First-principles data

Fe2GaO4 [No. 74], under biaxial strain of +1% in the (100) plane by WC → maximum site-projected spin moment 3.646 μB
ordered CdS0.5Se0.25Te0.25 [No. 156], P3m1 ordered phase, 30% dissimilar pairs by MACE-MPA-0 (machine-learned potential) → V/N 29.8 Å^3/atom
YScAlN3 [No. 12] by GGA-PBEsol → density 4.918 g/cm3, ⟨dNN⟩ 2.146 Å, unit-cell edge length a 5.574 Å, b-axis length 9.494 Å, c-axis lattice parameter 5.554 Å, lattice angle β of the conventional cell 111.2 deg
KMgYN2 [No. 115], at p = 1 GPa by TPSS → harmonic average of the effective mass of holes over crystal directions 2.442 m_0
LuZrPt4 [No. 216] by GGA-PBE (remark: doubtful: it includes the strain energy of another functional's geometry) → heat of formation -0.88 eV atom⁻¹
ordered KTa0.5Nb0.5O3 [No. 25] by r²SCAN → calculated direct band gap 2.504 eV
PbSnSSe [Pmm2] by GGA-PBE → heat of formation -0.48 eV atom⁻¹
hexagonal diamond silicon, under biaxial strain of +1.2% in the (0001) plane by spline MEAM (force field) → lowest zone-center optical phonon frequency (negative if imaginary) 160.2 cm-1